DFT results

r²SCAN gives InCuPdLa (R3m) a mean Bader atomic volume of lanthanum of 23.0 Å3, a mean Bader atomic volume of palladium of 23.6 Å3, a mean Bader atomic volume of copper of 18.3 Å3 and a mean Bader atomic volume of indium of 22.6 Å3.

r²SCAN predicts that Ag<sub>6</sub>YCa (C2/m) has an Y 4d electron count per atom (filled states) of 2.3, an occupied Y 4d band center relative to the Fermi level of -2.35 eV, an Ag 4d electron count per atom (filled states) of 9.8 and an occupied Ag 4d band center relative to the Fermi level of -5.01 eV.